Simulation summary

Q: What does RPBE give for the (121) surface of La11Se8S8 [P-4]?
A: The E_ads(N) from RPBE is 0.24 eV.